DFT results

Ag2Au3Sn (P1) / WC / density of states within about 0.4 eV of the Fermi energy 0.273 states/eV per atom